Relaxed structures from a DFT study of Al(C2H5)3 adsorbed on Al-terminated RuAl(100) precovered with 3.1 (Cp) per nm²

They can include metastable forms and reference structures, such as a clean host or a free molecule. Learned potentials proposed many of the starting structures, and made any amorphous part.

A slab (Al73C31H40Ru54), relaxed in rev-vdW-DF2 with the first 72 atoms held:
198
Lattice="12.6974 0 0 0 12.6974 0 0 0 30" pbc="T T F"
Al 0 0 6
Al 4.233 0 6
Al 8.465 0 6
Al 2.116 2.116 6
Al 6.349 2.116 6
Al 10.581 2.116 6
Al 0 4.233 6
Al 4.233 4.233 6
Al 8.465 4.233 6
Al 2.116 6.349 6
Al 6.349 6.349 6
Al 10.581 6.349 6
Al 0 8.465 6
Al 4.233 8.465 6
Al 8.465 8.465 6
Al 2.116 10.581 6
Al 6.349 10.581 6
Al 10.581 10.581 6
Ru 2.116 0 7.496
Ru 6.349 0 7.496
Ru 10.581 0 7.496
Ru 0 2.116 7.496
Ru 4.233 2.116 7.496
Ru 8.465 2.116 7.496
Ru 2.116 4.233 7.496
Ru 6.349 4.233 7.496
Ru 10.581 4.233 7.496
Ru 0 6.349 7.496
Ru 4.233 6.349 7.496
Ru 8.465 6.349 7.496
Ru 2.116 8.465 7.496
Ru 6.349 8.465 7.496
Ru 10.581 8.465 7.496
Ru 0 10.581 7.496
Ru 4.233 10.581 7.496
Ru 8.465 10.581 7.496
Al 0 0 8.993
Al 4.233 0 8.993
Al 8.465 0 8.993
Al 2.116 2.116 8.993
Al 6.349 2.116 8.993
Al 10.581 2.116 8.993
Al 0 4.233 8.993
Al 4.233 4.233 8.993
Al 8.465 4.233 8.993
Al 2.116 6.349 8.993
Al 6.349 6.349 8.993
Al 10.581 6.349 8.993
Al 0 8.465 8.993
Al 4.233 8.465 8.993
Al 8.465 8.465 8.993
Al 2.116 10.581 8.993
Al 6.349 10.581 8.993
Al 10.581 10.581 8.993
Ru 2.116 0 10.489
Ru 6.349 0 10.489
Ru 10.581 0 10.489
Ru 0 2.116 10.489
Ru 4.233 2.116 10.489
Ru 8.465 2.116 10.489
Ru 2.116 4.233 10.489
Ru 6.349 4.233 10.489
Ru 10.581 4.233 10.489
Ru 0 6.349 10.489
Ru 4.233 6.349 10.489
Ru 8.465 6.349 10.489
Ru 2.116 8.465 10.489
Ru 6.349 8.465 10.489
Ru 10.581 8.465 10.489
Ru 0 10.581 10.489
Ru 4.233 10.581 10.489
Ru 8.465 10.581 10.489
Al 4.242 0.015 11.979
Al 12.689 0.013 11.965
Al 2.128 2.125 11.979
Al 6.324 2.111 11.971
Al 10.594 2.122 11.969
Al 0.007 4.233 11.987
Al 4.223 4.202 11.976
Al 8.476 4.245 11.964
Al 2.104 6.349 11.969
Al 6.366 6.341 11.966
Al 10.576 6.333 11.981
Al 0.021 8.45 11.973
Al 4.222 8.475 11.963
Al 8.438 8.464 11.965
Al 2.121 10.568 11.961
Al 6.355 10.579 11.968
Al 10.581 10.615 11.96
Al 8.46 12.677 11.969
Ru 8.447 2.097 13.447
Ru 4.25 6.334 13.447
Ru 10.575 8.488 13.393
Ru 6.321 0.007 13.527
Ru 6.346 4.217 13.509
Ru 12.68 6.346 13.534
Ru 8.452 6.359 13.541
Ru 6.357 8.438 13.521
Ru 0.003 10.559 13.489
Ru 4.217 10.579 13.516
Ru 8.497 10.582 13.538
Ru 2.138 12.68 13.472
Ru 10.576 12.681 13.546
Ru 4.271 2.119 13.624
Ru 12.687 2.146 13.555
Ru 2.11 4.227 13.552
Ru 10.612 4.272 13.552
Ru 2.083 8.489 13.563
Al 6.36 10.566 14.728
Al 0.032 12.685 14.745
Al 2.119 2.085 14.787
Al 10.522 2.124 14.768
Al 8.477 4.209 14.752
Al 2.136 6.361 14.765
Al 4.228 8.409 14.764
Al 8.445 0.025 14.859
Al 6.429 2.109 14.942
Al 4.242 4.296 14.87
Al 6.317 6.32 14.921
Al 8.501 8.47 14.885
Al 10.629 10.546 14.933
Al 2.086 10.611 14.895
Al 4.186 12.678 14.943
Al 0.032 4.267 15.037
Al 10.566 6.456 14.96
Al 12.632 8.453 14.993
C 10.617 7.377 16.837
C 11.694 8.518 16.831
H 11.299 4.394 16.872
C 10.866 9.824 16.936
C 12.356 4.241 17.15
C 5.948 6.133 17.131
C 9.319 8.074 17.106
C 7.575 0.506 17.198
C 6.922 1.8 17.174
C 5.067 4.985 17.202
H 4.012 10.17 17.182
C 3.353 11.034 17.209
H 7.062 12.243 17.229
C 3.78 12.402 17.213
H 5.398 3.952 17.279
C 9.52 9.436 17.268
C 1.948 10.995 17.303
C 8.95 0.708 17.401
C 7.949 2.764 17.449
C 3.76 5.441 17.417
H 7.004 6.078 17.411
C 5.122 7.28 17.401
H 4.79 0.012 17.494
C 2.599 0.495 17.452
H 5.878 1.929 17.475
H 12.358 2.002 17.472
C 9.181 2.11 17.537
H 2.88 4.815 17.54
C 3.792 6.864 17.531
H 8.422 7.563 17.463
H 5.5 8.294 17.534
H 1.344 10.098 17.455
H 11.299 10.666 17.496
C 1.495 12.349 17.483
H 9.699 12.622 17.518
H 2.581 1.575 17.602
H 7.79 3.829 17.621
H 10.81 6.602 17.594
H 8.732 10.138 17.56
H 2.934 7.502 17.746
H 12.363 8.426 17.707
H 0.461 12.645 17.667
H 10.132 2.578 17.784
C 0.011 2.981 17.797
H 0.235 6.341 17.773
C 0.279 5.271 17.967
H 10.027 4.742 18.648
C 0.834 3.23 18.869
C 0.995 4.66 18.992
H 1.271 2.491 19.539
H 9.511 6.193 19.498
H 1.684 5.157 19.677
C 9.98 5.202 19.653
H 10.755 8.449 19.708
H 0.487 7.644 19.76
H 8.054 4.243 20.181
Al 11.823 5.508 20.402
C 9.084 4.347 20.566
C 12.478 7.394 20.576
C 11.366 8.457 20.625
H 9.485 3.329 20.688
H 11.757 9.483 20.745
H 0.388 7.461 21.498
H 10.676 8.28 21.466
H 12.037 3.222 21.588
H 9.002 4.779 21.576
H 1.769 3.951 21.706
C 12.297 4.256 21.878
C 1.027 4.306 22.44
H 11.583 4.508 22.689
H 1.321 5.33 22.718
H 1.154 3.681 23.34

A slab (Al73C31H40Ru54), relaxed in rev-vdW-DF2 with the first 72 atoms held:
198
Lattice="12.6974 0 0 0 12.6974 0 0 0 30" pbc="T T F"
Al 0 0 6
Al 4.233 0 6
Al 8.465 0 6
Al 2.116 2.116 6
Al 6.349 2.116 6
Al 10.581 2.116 6
Al 0 4.233 6
Al 4.233 4.233 6
Al 8.465 4.233 6
Al 2.116 6.349 6
Al 6.349 6.349 6
Al 10.581 6.349 6
Al 0 8.465 6
Al 4.233 8.465 6
Al 8.465 8.465 6
Al 2.116 10.581 6
Al 6.349 10.581 6
Al 10.581 10.581 6
Ru 2.116 0 7.496
Ru 6.349 0 7.496
Ru 10.581 0 7.496
Ru 0 2.116 7.496
Ru 4.233 2.116 7.496
Ru 8.465 2.116 7.496
Ru 2.116 4.233 7.496
Ru 6.349 4.233 7.496
Ru 10.581 4.233 7.496
Ru 0 6.349 7.496
Ru 4.233 6.349 7.496
Ru 8.465 6.349 7.496
Ru 2.116 8.465 7.496
Ru 6.349 8.465 7.496
Ru 10.581 8.465 7.496
Ru 0 10.581 7.496
Ru 4.233 10.581 7.496
Ru 8.465 10.581 7.496
Al 0 0 8.993
Al 4.233 0 8.993
Al 8.465 0 8.993
Al 2.116 2.116 8.993
Al 6.349 2.116 8.993
Al 10.581 2.116 8.993
Al 0 4.233 8.993
Al 4.233 4.233 8.993
Al 8.465 4.233 8.993
Al 2.116 6.349 8.993
Al 6.349 6.349 8.993
Al 10.581 6.349 8.993
Al 0 8.465 8.993
Al 4.233 8.465 8.993
Al 8.465 8.465 8.993
Al 2.116 10.581 8.993
Al 6.349 10.581 8.993
Al 10.581 10.581 8.993
Ru 2.116 0 10.489
Ru 6.349 0 10.489
Ru 10.581 0 10.489
Ru 0 2.116 10.489
Ru 4.233 2.116 10.489
Ru 8.465 2.116 10.489
Ru 2.116 4.233 10.489
Ru 6.349 4.233 10.489
Ru 10.581 4.233 10.489
Ru 0 6.349 10.489
Ru 4.233 6.349 10.489
Ru 8.465 6.349 10.489
Ru 2.116 8.465 10.489
Ru 6.349 8.465 10.489
Ru 10.581 8.465 10.489
Ru 0 10.581 10.489
Ru 4.233 10.581 10.489
Ru 8.465 10.581 10.489
Al 4.24 0.015 11.979
Al 12.689 0.009 11.967
Al 2.13 2.125 11.979
Al 6.325 2.113 11.971
Al 10.592 2.107 11.959
Al 0.01 4.232 11.978
Al 4.221 4.205 11.976
Al 8.47 4.249 11.96
Al 2.108 6.349 11.965
Al 6.366 6.347 11.966
Al 10.575 6.345 11.96
Al 0.011 8.46 11.961
Al 4.234 8.477 11.962
Al 8.45 8.463 11.968
Al 2.111 10.569 11.966
Al 6.351 10.578 11.968
Al 10.585 10.6 11.963
Al 8.463 12.681 11.968
Ru 4.252 6.341 13.446
Ru 6.32 0.009 13.527
Ru 8.449 2.105 13.455
Ru 12.692 2.147 13.546
Ru 6.344 4.225 13.509
Ru 10.607 4.238 13.52
Ru 0.004 6.326 13.536
Ru 6.376 8.443 13.54
Ru 10.559 8.492 13.458
Ru -0.001 10.582 13.528
Ru 4.212 10.578 13.516
Ru 8.487 10.587 13.532
Ru 2.136 12.681 13.48
Ru 4.264 2.121 13.614
Ru 2.103 4.23 13.562
Ru 8.437 6.359 13.56
Ru 2.113 8.485 13.561
Ru 10.577 12.668 13.561
Al 8.474 4.207 14.744
Al 10.569 6.393 14.745
Al 6.348 10.574 14.725
Al 0.034 0.015 14.764
Al 8.441 0.038 14.832
Al 2.119 2.089 14.791
Al 10.54 2.107 14.75
Al 2.158 6.356 14.778
Al 4.252 8.413 14.778
Al 12.651 8.449 14.76
Al 6.413 2.121 14.923
Al 4.237 4.294 14.851
Al 6.303 6.322 14.929
Al 8.511 8.472 14.913
Al 10.603 10.538 14.914
Al 2.096 10.615 14.906
Al 4.19 12.684 14.934
Al 0.021 4.252 15.053
H 11.231 4.304 16.914
C 12.314 4.277 17.126
C 5.96 6.209 17.14
C 7.453 0.569 17.231
C 6.814 1.863 17.181
C 5.06 5.079 17.238
H 4.101 10.227 17.197
C 3.415 11.07 17.226
H 6.928 12.313 17.239
C 3.795 12.447 17.232
H 5.371 4.04 17.318
C 8.98 8.511 17.253
C 9.245 9.907 17.256
C 10.647 10.108 17.278
H 8.488 10.685 17.261
C 2.009 10.988 17.306
C 8.824 0.753 17.432
H 5.763 2.01 17.444
C 3.76 5.557 17.435
H 7.016 6.148 17.419
C 5.15 7.376 17.381
C 10.247 7.847 17.416
C 11.251 8.809 17.426
H 4.794 0.093 17.502
C 2.591 0.505 17.462
H 12.587 2.059 17.498
C 7.839 2.824 17.455
C 3.815 6.982 17.519
H 8.011 8.071 17.489
H 5.54 8.387 17.501
H 1.442 10.072 17.479
H 11.145 11.054 17.499
C 1.513 12.326 17.489
H 2.539 1.585 17.61
C 9.069 2.158 17.589
H 7.678 3.893 17.587
H 2.868 4.951 17.57
H 10.38 6.777 17.57
H 12.315 8.625 17.589
H 9.564 12.668 17.576
H 10.048 2.625 17.718
H 12.629 6.444 17.726
H 2.968 7.639 17.719
H 0.472 12.592 17.68
C 0.132 3.079 17.791
C 0.147 5.394 17.911
H 9.234 5.099 18.572
C 0.953 3.46 18.83
H 11.283 0.502 18.887
C 0.947 4.897 18.913
H 1.509 2.794 19.489
H 1.508 5.486 19.638
H 6.122 0.455 19.689
C 9.233 5.171 19.676
H 10.895 3.8 19.941
H 9.775 6.098 19.925
C 11.245 0.389 19.985
H 6.369 3 19.992
H 8.183 5.314 19.985
Al 8.845 2.219 20.165
H 11.714 12.115 20.225
H 9.197 12.357 20.16
C 9.861 3.921 20.309
H 11.897 1.178 20.39
C 9.809 0.51 20.515
C 6.91 2.278 20.633
C 6.152 0.941 20.678
H 5.107 1.051 21.015
H 6.638 0.226 21.361
H 9.97 4.094 21.399
H 9.825 0.397 21.617
H 6.882 2.738 21.641

A slab (Al73C31H40Ru54), relaxed in rev-vdW-DF2 with the first 72 atoms held:
198
Lattice="12.6974 0 0 0 12.6974 0 0 0 30" pbc="T T F"
Al 0 0 6
Al 4.233 0 6
Al 8.465 0 6
Al 2.116 2.116 6
Al 6.349 2.116 6
Al 10.581 2.116 6
Al 0 4.233 6
Al 4.233 4.233 6
Al 8.465 4.233 6
Al 2.116 6.349 6
Al 6.349 6.349 6
Al 10.581 6.349 6
Al 0 8.465 6
Al 4.233 8.465 6
Al 8.465 8.465 6
Al 2.116 10.581 6
Al 6.349 10.581 6
Al 10.581 10.581 6
Ru 2.116 0 7.496
Ru 6.349 0 7.496
Ru 10.581 0 7.496
Ru 0 2.116 7.496
Ru 4.233 2.116 7.496
Ru 8.465 2.116 7.496
Ru 2.116 4.233 7.496
Ru 6.349 4.233 7.496
Ru 10.581 4.233 7.496
Ru 0 6.349 7.496
Ru 4.233 6.349 7.496
Ru 8.465 6.349 7.496
Ru 2.116 8.465 7.496
Ru 6.349 8.465 7.496
Ru 10.581 8.465 7.496
Ru 0 10.581 7.496
Ru 4.233 10.581 7.496
Ru 8.465 10.581 7.496
Al 0 0 8.993
Al 4.233 0 8.993
Al 8.465 0 8.993
Al 2.116 2.116 8.993
Al 6.349 2.116 8.993
Al 10.581 2.116 8.993
Al 0 4.233 8.993
Al 4.233 4.233 8.993
Al 8.465 4.233 8.993
Al 2.116 6.349 8.993
Al 6.349 6.349 8.993
Al 10.581 6.349 8.993
Al 0 8.465 8.993
Al 4.233 8.465 8.993
Al 8.465 8.465 8.993
Al 2.116 10.581 8.993
Al 6.349 10.581 8.993
Al 10.581 10.581 8.993
Ru 2.116 0 10.489
Ru 6.349 0 10.489
Ru 10.581 0 10.489
Ru 0 2.116 10.489
Ru 4.233 2.116 10.489
Ru 8.465 2.116 10.489
Ru 2.116 4.233 10.489
Ru 6.349 4.233 10.489
Ru 10.581 4.233 10.489
Ru 0 6.349 10.489
Ru 4.233 6.349 10.489
Ru 8.465 6.349 10.489
Ru 2.116 8.465 10.489
Ru 6.349 8.465 10.489
Ru 10.581 8.465 10.489
Ru 0 10.581 10.489
Ru 4.233 10.581 10.489
Ru 8.465 10.581 10.489
Al 6.351 6.334 11.945
Al 8.488 8.463 11.939
Al 6.351 10.609 11.944
Al 8.462 0.027 11.999
Al 2.098 2.137 11.955
Al 6.379 2.119 12.001
Al 10.556 2.112 12
Al 4.244 4.231 11.96
Al 8.463 4.202 11.968
Al 0.012 4.252 11.976
Al 2.097 6.345 11.982
Al 10.61 6.363 11.993
Al 0.002 8.447 11.998
Al 4.215 8.446 11.951
Al 2.099 10.541 11.951
Al 10.596 10.603 11.991
Al 4.273 12.693 11.96
Al 12.641 12.694 11.963
Ru 6.333 8.448 13.435
Ru 4.216 10.575 13.447
Ru 2.108 12.686 13.353
Ru 4.227 2.094 13.458
Ru 12.668 2.085 13.512
Ru 2.174 4.181 13.516
Ru 10.581 4.234 13.502
Ru 6.335 4.252 13.517
Ru 4.277 6.325 13.511
Ru 8.455 6.342 13.486
Ru 2.149 8.48 13.537
Ru 0.004 10.61 13.528
Ru 8.473 10.606 13.454
Ru 6.335 0.03 13.585
Ru 10.556 0.046 13.624
Ru 8.475 2.084 13.626
Ru 10.585 8.494 13.566
Ru 12.682 6.367 13.765
Al 0.063 4.149 14.73
Al 8.44 4.232 14.747
Al 2.208 6.323 14.727
Al 8.422 8.474 14.693
Al 6.314 10.555 14.699
Al 0.044 8.577 14.849
Al 0.036 0.001 14.876
Al 2.123 2.007 14.914
Al 4.288 4.172 14.927
Al 6.373 6.393 14.91
Al 10.481 6.355 14.875
Al 4.283 8.48 14.856
Al 2.163 10.634 14.886
Al 10.573 10.626 14.918
Al 4.162 12.666 14.928
Al 6.3 2.174 14.961
Al 8.446 12.658 15
Al 10.595 2.182 15.121
H 11.116 3.992 16.56
Al 12.545 6.543 16.668
H 0.625 9.295 16.738
C 2.204 1.124 16.812
H 5.116 1.333 16.797
H 8.32 9.865 16.767
C 3.253 12.65 16.796
H 3.429 3.291 16.889
H 9.695 6.135 16.887
C 2.402 11.362 16.871
C 0.893 0.444 17.018
C 5.469 2.346 17.023
H 2.094 5.416 17.027
H 4.062 6.455 17.045
C 8.909 10.731 17.029
C 10.717 3.148 17.149
C 4.49 3.446 17.117
H 0.915 4.158 17.118
C 4.885 7.155 17.135
H 8.523 3.79 17.233
C 6.271 6.807 17.163
H 10.309 7.753 17.206
H 1.75 8.084 17.207
C 1.056 11.779 17.16
C 8.397 12.057 17.177
H 12.669 0.964 17.275
C 10.572 6.684 17.303
C 0.674 8.333 17.295
C 4.763 8.55 17.263
H 7.335 12.293 17.29
H 6.64 5.807 17.4
H 3.828 9.082 17.428
C 10.276 10.728 17.359
H 0.243 11.097 17.404
C 1.104 5.186 17.493
C 6.984 8.022 17.452
C 6.078 9.078 17.498
H 10.882 9.829 17.476
H 2.788 10.539 17.483
H 2.394 1.858 17.612
H 3.922 0.01 17.673
H 8.051 8.066 17.67
H 6.3 10.117 17.741
C 9.464 0.132 17.754
C 9.417 3.442 17.759
C 10.59 12.038 17.859
H 9.383 1.168 18.055
C 6.387 2.536 18.09
H 12.63 2.583 18.244
C 4.866 4.215 18.241
H 7.224 1.879 18.314
C 11.557 2.748 18.282
H 11.531 12.354 18.294
H 4.325 5.073 18.634
C 6.043 3.692 18.801
C 10.598 6.292 18.799
C 0.363 8.702 18.761
H 10.896 5.248 18.94
H 12.009 8.98 18.918
C 1.304 5.129 19.016
C 9.464 3.144 19.101
H 0.978 9.555 19.095
H 2.005 4.327 19.304
H 9.6 6.41 19.254
C 10.797 2.712 19.426
H 1.722 6.074 19.398
H 11.294 6.923 19.365
H 0.577 7.865 19.439
H 0.36 4.944 19.545
H 6.579 4.116 19.648
H 8.639 3.201 19.808
H 11.141 2.419 20.418

A slab (Al73C31H40Ru54), relaxed in rev-vdW-DF2 with the first 72 atoms held:
198
Lattice="12.6974 0 0 0 12.6974 0 0 0 30" pbc="T T F"
Al 0 0 6
Al 4.233 0 6
Al 8.465 0 6
Al 2.116 2.116 6
Al 6.349 2.116 6
Al 10.581 2.116 6
Al 0 4.233 6
Al 4.233 4.233 6
Al 8.465 4.233 6
Al 2.116 6.349 6
Al 6.349 6.349 6
Al 10.581 6.349 6
Al 0 8.465 6
Al 4.233 8.465 6
Al 8.465 8.465 6
Al 2.116 10.581 6
Al 6.349 10.581 6
Al 10.581 10.581 6
Ru 2.116 0 7.496
Ru 6.349 0 7.496
Ru 10.581 0 7.496
Ru 0 2.116 7.496
Ru 4.233 2.116 7.496
Ru 8.465 2.116 7.496
Ru 2.116 4.233 7.496
Ru 6.349 4.233 7.496
Ru 10.581 4.233 7.496
Ru 0 6.349 7.496
Ru 4.233 6.349 7.496
Ru 8.465 6.349 7.496
Ru 2.116 8.465 7.496
Ru 6.349 8.465 7.496
Ru 10.581 8.465 7.496
Ru 0 10.581 7.496
Ru 4.233 10.581 7.496
Ru 8.465 10.581 7.496
Al 0 0 8.993
Al 4.233 0 8.993
Al 8.465 0 8.993
Al 2.116 2.116 8.993
Al 6.349 2.116 8.993
Al 10.581 2.116 8.993
Al 0 4.233 8.993
Al 4.233 4.233 8.993
Al 8.465 4.233 8.993
Al 2.116 6.349 8.993
Al 6.349 6.349 8.993
Al 10.581 6.349 8.993
Al 0 8.465 8.993
Al 4.233 8.465 8.993
Al 8.465 8.465 8.993
Al 2.116 10.581 8.993
Al 6.349 10.581 8.993
Al 10.581 10.581 8.993
Ru 2.116 0 10.489
Ru 6.349 0 10.489
Ru 10.581 0 10.489
Ru 0 2.116 10.489
Ru 4.233 2.116 10.489
Ru 8.465 2.116 10.489
Ru 2.116 4.233 10.489
Ru 6.349 4.233 10.489
Ru 10.581 4.233 10.489
Ru 0 6.349 10.489
Ru 4.233 6.349 10.489
Ru 8.465 6.349 10.489
Ru 2.116 8.465 10.489
Ru 6.349 8.465 10.489
Ru 10.581 8.465 10.489
Ru 0 10.581 10.489
Ru 4.233 10.581 10.489
Ru 8.465 10.581 10.489
Al 4.243 0.002 11.964
Al 12.676 0.01 11.969
Al 2.12 2.126 11.97
Al 6.331 2.121 11.963
Al 10.594 2.106 11.967
Al 0.005 4.23 11.978
Al 4.224 4.224 11.972
Al 8.467 4.249 11.962
Al 6.36 6.342 11.968
Al 10.576 6.341 11.957
Al 2.115 6.353 11.974
Al 0.026 8.459 11.967
Al 4.223 8.471 11.977
Al 8.449 8.468 11.963
Al 2.113 10.555 11.97
Al 6.348 10.578 11.964
Al 10.583 10.607 11.965
Al 8.47 12.69 11.971
Ru 10.575 8.495 13.439
Ru 2.122 12.675 13.449
Ru 6.334 0.013 13.514
Ru 8.453 2.107 13.453
Ru 6.348 4.232 13.536
Ru 10.603 4.239 13.527
Ru 0.001 6.329 13.534
Ru 4.256 6.368 13.488
Ru 6.358 8.447 13.521
Ru 0 10.582 13.515
Ru 4.214 10.554 13.523
Ru 8.479 10.614 13.522
Ru 4.256 2.109 13.573
Ru 12.687 2.138 13.558
Ru 2.09 4.219 13.562
Ru 8.441 6.357 13.559
Ru 2.123 8.488 13.598
Ru 10.575 12.671 13.577
Al 10.571 6.41 14.744
Al 6.346 10.587 14.721
Al 2.119 2.061 14.784
Al 10.532 2.108 14.777
Al 8.483 4.197 14.764
Al 4.221 4.263 14.775
Al 2.146 6.347 14.772
Al 8.518 8.499 14.82
Al 12.648 8.463 14.784
Al 0.043 12.695 14.789
Al 4.183 12.662 14.827
Al 8.441 0.059 14.914
Al 6.41 2.114 14.875
Al 6.322 6.334 14.914
Al 4.257 8.432 14.932
Al 10.59 10.539 14.93
Al 2.104 10.629 14.939
Al 12.694 4.228 15.026
H 11.292 4.812 16.924
C 8.165 0.486 17.14
C 10.421 10.203 17.128
C 6.973 1.306 17.213
C 12.3 4.465 17.183
H 0.752 6.393 17.197
C 5.911 7.716 17.213
C 4.541 8.102 17.233
H 6.753 8.398 17.178
C 2.244 10.99 17.161
H 5.959 0.915 17.271
C 5.99 6.308 17.287
C 9.178 9.477 17.266
H 8.194 9.942 17.324
C 3.468 11.75 17.291
C 1.173 11.938 17.336
C 3.137 0.406 17.446
C 9.263 1.355 17.445
C 11.465 9.236 17.362
H 4.467 11.322 17.377
H 10.511 11.258 17.405
H 0.119 11.68 17.441
H 8.161 12.119 17.387
C 1.717 0.52 17.459
C 7.366 2.626 17.492
H 6.906 5.743 17.466
C 4.648 5.818 17.484
C 3.784 6.904 17.467
C 10.887 7.979 17.533
C 9.47 8.125 17.485
H 4.199 9.107 17.485
H 12.522 9.47 17.479
H 2.162 9.939 17.458
H 10.296 1.026 17.563
H 3.832 1.229 17.61
H 1.162 1.443 17.599
C 8.786 2.66 17.614
H 6.691 3.466 17.65
C 0.634 5.385 17.593
H 2.71 6.885 17.627
H 4.368 4.776 17.65
H 8.751 7.331 17.68
H 11.418 7.06 17.765
H 9.385 3.534 17.87
H 11.779 2.447 18.049
C 12.454 3.3 18.032
C 1.422 4.769 18.57
H 0.984 8.091 18.673
C 0.861 3.472 18.838
H 2.382 5.122 18.949
H 10.763 5.502 19.189
H 1.252 2.764 19.567
C 1.082 7.916 19.762
H 2.173 7.921 19.954
C 11.084 5.764 20.214
Al 0.356 6.114 20.28
H 12.043 9.139 20.325
H 0.857 10.068 20.254
H 10.563 6.715 20.437
C 0.429 9.085 20.521
H 3.214 4.535 20.945
H 11.063 3.698 20.954
H 9.505 4.524 21.146
C 10.598 4.67 21.182
H 3.291 6.211 21.51
H 0.551 8.973 21.611
C 2.86 5.221 21.734
C 1.327 5.265 21.802
H 0.927 4.254 21.991
H 10.857 4.906 22.226
H 3.321 4.876 22.674
H 1.024 5.858 22.689
